- Cr3MnAl2 (P4mm): r2SCAN volume 13.7 Å³/atom
- Ca2SiSe4 (Pnma): r2SCAN shear modulus 17 GPa, Young's modulus 44 GPa
- CuAu-type InGaAs2: r2SCAN net moment 0.00 μB/atom
- ScTa(PO4)2(SO4) (Cc), (100) facet: r2SCAN (remark: may be polar) surface energy 0.99 J/m2
- Bi2SbTe3 (P-3m1): r2SCAN+rVV10 bulk modulus 32 GPa
- Ca3CoIrO6 (R-3c): HSE06 calculated band gap 1.64 eV
- La3Sn7 (Cmmm): r2SCAN, for the best-conducting or the mean polarisation energy of the lowest plasmon for the best-conducting or the mean polarisation 13.27 eV
- HgCd4S5 (I-4): r2SCAN density 5.27 g/cm³, energy above competing phases 10 meV/atom, cohesive energy 2.64 eV/atom; vs experimental value: HgCd4S5 (phase not stated): density = 5.492 g/cm³ (orthorhombic, calculated from X-ray cell)